Computed values

| Crystal | Symmetry | System | Theory | Remark | Result | lab value |
|---|---|---|---|---|---|---|
| orthorhombic Sc2Ti6AsP3 | No. 38 | - | r2SCAN | - | heat of formation -1.1 eV/atom | - |
| L12 Pt3Ag | Pm-3m | Pb substituting for Ag, 25% Pb | WC | - | density of states within about 0.4 eV of the Fermi energy 0.918 states/eV per atom | - |
| monoclinic Mg2PdAu6 | No. 12 | - | HSE06 | - | density of states within about 0.2 eV of the Fermi energy 0.243 states/eV per atom | - |
| ilmenite-type ZnSnO3 | - | (0001) surface, slab thickness = 14.0 Å | r2SCAN | - | surface formation energy 0.6 J/m² | - |
| orthorhombic Sc2MnTeO8 | No. 65 | Se substituting for Te, 1 of 4 replaced | PBEsol | - | ΔE_sub 2.3 eV | - |
| monoclinic ordered Sn0.5Ge0.5O2 | No. 12 | (001) surface, slab thickness = 14.8 Å | rigid-ion Morse (force field) | - | surface formation energy 1.0 J/m² | - |
| Ir4Cu | I4/m | - | SevenNet-l3i5 (machine-learned potential) | - | incompressibility 299 GPa | - |
| Ti2PtNiCu2Al2 | P-4m2 | - | r2SCAN | - | lattice parameter along the a axis 4.222 Å; c-axis length 6.102 Å | - |
| monoclinic Ta3GeSi5 | No. 5 | - | PBEsol | without LO-TO splitting | highest Γ-point phonon frequency 407 1/cm | - |
| monoclinic MgCd2ZnO4 | No. 12 | (010) surface, slab thickness = 6.3 Å | HSE06 | - | ionization energy 5.6 eV | - |
| orthorhombic Ta6W5Mo | No. 71 | (010) surface, slab thickness = 13.6 Å | HISS | doubtful: it includes the strain energy of another functional's geometry | surface formation energy 3.4 J/m² | - |
| Zr3NO | R-3 | - | PBEsol | without LO-TO splitting | highest Γ-point phonon frequency 523 1/cm | - |
| hexagonal Ru3Co | No. 194 | (0001) surface, slab thickness = 4.2 Å | PBEsol | - | surface formation energy 2.8 J/m² | - |
| cubic MgY3C | No. 221 | neutral Mg monovacancy, 40-atom host supercell, chemical potentials taken from the elemental phases | r2SCAN | - | formation energy E_f 1.5 eV | - |
| CaTlI3 | P21/m | sheet, 1 layer | SOGGA | - | electron affinity χ 2.7 eV | - |
| orthorhombic YCuO3 | No. 62 | (100) surface, slab thickness = 12.4 Å | HSE12 | - | calculated band gap 2.2 eV | - |
| orthorhombic Ta4NbV3C8 | No. 25 | neutral Ta monovacancy (site 2 of 3), 32-atom host supercell, chemical potentials taken from the elemental phases | PBEsol | - | formation energy E_f 5.0 eV | - |
| triclinic In2AlBSb4 | No. 1 | neutral In antisite on the Al site, 32-atom host supercell, chemical potentials taken from the elemental phases | r2SCAN | - | formation energy E_f -0.1 eV | - |
| chalcopyrite AgInSe2 | I-42d | - | v2-sregTM | - | calculated widest gap in the density of states around E_F 0.280 eV; calculated E_gap (HOMO-LUMO) 0.280 eV | band gap = 1.18 eV |
| cubic YAg5 | No. 216 | neutral Ag antisite on the Y site, 24-site supercell, μ_Ag at the Ag-rich limit | PET-MAD-S 1.6 (machine-learned potential) | - | formation energy E_f 0.9 eV | - |
| rhombohedral RbTlC2O6 | No. 148 | neutral Tl self-interstitial, 30-atom host supercell | PBEsol | - | cell spin magnetic moment 0.995 μ_B; maximum spin magnetic moment on a single atom 0.206 μ_B | - |
| orthorhombic MgTeMoO6 | No. 18 | two-dimensional structure, 2 layers thick | EV93 | - | calculated minimum vertical band gap 3.256 eV | - |
| defect stannite ZnGa2Se4 | - | neutral Ga monovacancy, 35-atom host supercell, chemical potentials taken from the elemental phases | LDA | doubtful: it includes the strain energy of another functional's geometry | formation energy E_f 4.3 eV | - |
| trigonal Mg2Cd2S3Te | No. 156 | - | PBEsol | - | atomic volume 26 Å^3/atom | - |
| TiNb12Al3 | Pmmm | neutral Nb vacancy (site 2 of 5), 32-atom cell, from the pure elements | HSE06 | doubtful: it includes the strain energy of another functional's geometry | formation energy E_f 2.3 eV | - |
| tetragonal EuCoGe3 | No. 107 | (100) surface, slab thickness = 4.2 Å | PBEsol | - | surface formation energy 1.2 J/m² | - |
| Ba2BiSb3 | C2/m | - | r2SCAN | - | incompressibility 36 GPa | - |
| V5B2Ge | I4/mcm | neutral B interstitial, 32-atom cell | r2SCAN+rVV10 | - | density of states within about 0.4 eV of the Fermi energy 0.394 states/eV per atom | - |
| trigonal ordered InP0.5As0.5 | No. 156 | neutral As monovacancy (site 1 of 4), 48-atom host supercell | r2SCAN+D3(BJ)-ATM | doubtful: the moment doesn't fit the electron count, so bands are partly filled on this k-mesh | cell spin magnetic moment 0.875 μ_B; maximum spin magnetic moment on a single atom 0.080 μ_B | - |
| Sc4C3 | I-43d | Na substituting for Sc, 1 in 16 | r2SCAN+rVV10 | - | calculated widest gap in the density of states around E_F 0.636 eV; calculated E_gap (HOMO-LUMO) 0.000 eV | - |
| Cs2NaFeCl6 double perovskite | - | (110) surface, slab thickness = 10.9 Å | r2SCAN | - | surface formation energy 0.2 J/m² | - |
| orthorhombic ordered InP0.25As0.75 | No. 31 | - | PET-MAD-S 1.6+D3(BJ) (machine-learned potential) | - | atomic volume 27 Å^3/atom | - |